At the LAK ΔSCF on r2SCAN geometries level, an In atom (with a share of the trapped electrons; neighbours O at 2.17, 2.19, 2.19 and 2.36 Å; nearest metal In at 2.88 Å; 2.01 Å from the defect) at an O vacancy holding one H (charge -1; as H on metal; the missing O was bonded to 3 In; nearest metals In at 1.9 Å, In at 2.0 Å, In at 2.4 Å, In at 3.0 Å and Ga at 3.5 Å) in a-In–Ga–Zn–O with cation ratio In:Ga:Zn = 3:2:1 (remark: not checked against measurements; a learned potential made the glass; metals trap two of the electrons, and in HSE06 such forms are almost never as stable as charge +1; without the cell's charged background, about 0.2 eV higher per unit of positive charge) shows a ΔBE(In 3d) relative to the In mean in the defect-free film of -0.22 eV.
At the r2SCAN ΔSCF level, an In atom (neighbours O at 2.06, 2.07, 2.29 and 2.39 Å; H at 1.72 Å; nearest metal In at 3.17 Å; 1.72 Å from the defect) at an O vacancy holding two H (charge 0; as two H on metals; the missing O was bonded to 2 In and 1 Ga; nearest metals Ga at 1.9 Å, In at 2.0 Å, In at 2.1 Å, In at 3.4 Å and In at 3.8 Å) in non-crystalline In-Ga oxide of metal composition In:Ga = 2:1 (remark: not checked against measurements; a learned potential made the glass; the structure isn't a minimum in HSE06; includes a lasting rearrangement of the glass) shows a ΔBE(In 3d) relative to the In mean in the defect-free film of -0.20 eV.